DFT results

[optB88-vdW//rev-vdW-DF2] surface decomposition of CH2C(CH)NCH* to CHC(CH)NCH* + H* on the Si termination of CoSi2(111) (remark: the same calculation in rev-vdW-DF2 missed its lab check): forward barrier E_a,fwd, referenced to the adsorbed reactant = 1.00 eV
[optB88-vdW//rev-vdW-DF2] reaction AlH2(Cp)* → AlH(Cp)* + H* on Al-terminated Al3Ti(110) (remark: the same calculation in rev-vdW-DF2 missed its lab check): forward barrier E_a,fwd, referenced to the adsorbed reactant = 0.51 eV, transition-state energy relative to the gas-phase reactant = -1.68 eV